Computed values

When isolated Li atom on substrate-free 1H-WS<sub>2</sub> single layer with a same-side S vacancy pair on nearest-neighbour sites of the upper face (binding site reached from above the sheet) is calculated with r²SCAN+rVV10, the nearest-neighbour Li–S distance is 2.63 Å.